Simulation summary

At the r2SCAN+rVV10 level, an isolated slab with 2 metal-atom layers built from bulk ferroelectric Pca21 Hf0.5Zr0.5O2 in the (111) orientation (polarization along the c axis, alternating Hf/Zr layers, per 45 Å² surface cell: 4 adsorbed H2O per side, 1 H⁺ moved from the positive to the negative side) (remark: not checked against measurements) shows a mean bond length of OH bound to 2 cations (at the polarization's negative face) of 2.20 Å, a mean Bader charge of OH bound to 2 cations (at the polarization's negative face) of -0.70 e, a mean Bader charge of H2O bound to no cations (at the polarization's negative face) of -0.01 e, a mean bond length of H2O bound to 1 cation (at the polarization's negative face) of 2.39 Å and a mean Bader charge of H2O bound to 1 cation (at the polarization's negative face) of 0.00 e.